Simulation summary

Calculations on fcc Fe with r2SCAN+rVV10 (remark: not the ground state) yield a net moment of 2.80 μB/atom. Experimentally, Fe (fcc, Fm-3m) has a saturation moment per atom of 2.5 μB (film, metastable fcc, epitaxial, high-spin, lattice constant 3.65 A).
With r2SCAN meta-GGA, we obtain for Ti2IrNi (Fm-3m) a volume of 14.2 Å³/atom.
Calculations on Cd2SeTe (P3m1) with PBE+D3 (remark: without LO-TO splitting) yield a top optical phonon of 176 cm-1.
With HSEsol, we obtain for a sheet of WMoS4 an ionization energy of 6.28 eV.
Calculations on ordered WS1.75Se0.25 (P3m1) (-1% [11-20] uniaxial strain) with optB88-vdW yield a hole mass (harmonic mean over directions) of 0.943 m_e.
With DFT (PBEsol), we obtain for Na6GeS (P-6m2) a density of states within about 0.2 eV of the Fermi level of 0.277 states/eV per atom.
Calculations on AlInGa2O6 (P-3m1) (+0.5% (0001) biaxial strain) with HSE06 hybrid DFT yield a computed smallest direct gap of 3.898 eV.
With MACE-MPA-0 (machine-learned potential), we obtain for Al2O2Se (I4/mmm) (remark: doubtful: the cell is unstable against strain in DFT) an elastic constant C11 of 210.8 GPa, an elastic constant C12 of 105.9 GPa, an elastic constant C13 of 25.86 GPa, an elastic constant C33 of 187.4 GPa and an elastic constant C44 of -24.77 GPa.
Calculations on InGa3P4 (R3m) (+1.5% biaxial strain in the (0001) plane) with PET-OMAD-S (machine-learned potential) yield an energy relative to the unstrained cell of 4.557 meV/atom and a mean in-plane stress, positive in tension of 2.237 GPa.
Calculations on Mn2PtNi5 (P4/mmm) with rSCAN yield a density of states within about 0.2 eV of the Fermi level of 0.507 states/eV per atom, a spin polarisation near the Fermi level of -25.85 % and a largest spin moment on one atom of 3.710 μB.
Calculations on dhcp Al with r2SCAN meta-GGA yield a lowest optical phonon at the zone centre (negative if imaginary) of 98.62 cm⁻¹.
Calculations on ZrGeO4 (P21/c) with PBE+U yield a mean electron mass of 0.52 m_e.
With optB88-vdW, we obtain for WVSeTe3 (P3m1) a largest spin moment on one atom of 0.987 μB.
With DFT (PBEsol), we obtain for Ag3AsO3 (R3c) (-1% (0001) biaxial strain) a mean electron mass of 1.10 m_e.
With PBE+D3(BJ), we obtain for NbWS2Se2 (P-6m2) a volume of 19.2 Å³/atom.
Calculations on cubic perovskite CsCaF3 (Pm-3m) (+1.12% shear strain between [110] and [001]) with SevenNet-0 (machine-learned potential) yield an energy relative to the unstrained cell of 0.174 meV/atom and a shear stress of 0.259 GPa.
With DFT (PBEsol), we obtain for CuIn2GeO6 (P-6m2) a density of states within about 0.2 eV of the Fermi level of 0.122 states/eV per atom, a spin polarisation near the Fermi level of 12.63 % and a largest spin moment on one atom of 0.603 μB.
With DFT-LDA, we obtain for Mo2N (R-3m) a density of states within about 0.2 eV of the Fermi level of 0.560 states/eV per atom and a mean Fermi velocity of 4.201 10⁵ m/s.
Calculations on Ge3Sb4 (Fd-3m) with DFT (PBE) yield a density of states within about 0.4 eV of the Fermi level of 0.688 states/eV per atom, an elastic constant C11 of 48.30 GPa, an elastic constant C12 of 45.22 GPa and an elastic constant C44 of -3.05 GPa.
Calculations on YInN2 (R-3m) (under 1.5 GPa) with DFT (PBE) yield a volume of 13.9 Å³/atom.
With r2SCAN+rVV10, we obtain for ordered Hf1.5Zr1.5C2 (P3m1) (constrained to the Hf3Ti3C4 lattice) a density of states within about 0.2 eV of the Fermi level of 0.180 states/eV per atom.
Calculations on NaHgCl3 (Pm-3m) with r2SCAN meta-GGA yield a volume of 29.0 Å³/atom.
Calculations on Lu2CdSe4 (Fd-3m) (+1% biaxial strain in the (110) plane) with DFT (PBEsol) yield a mean electron mass of 0.13 m_e.
Calculations on Li2TaPO6 (P4/m) with DFT (PBE) yield a mean electron mass of 0.51 m_e.